Calculated properties

Calculations on Ge_2O≡Ge dangling bond near the Ge(001)/GeO₂ interface (0.9 Å into the Ge from interface 1, total charge 0, reaction: Ge-H + H2O → Ge-OH + H2) with hybrid DFT (HSE06) (remark: one path at one site in one model; an end point may not be fully relaxed; the products have a lower arrangement; not checked against measurements) yield an energy of the final state relative to the neutral passivated site alone and H2O in the gas of 0.90 eV.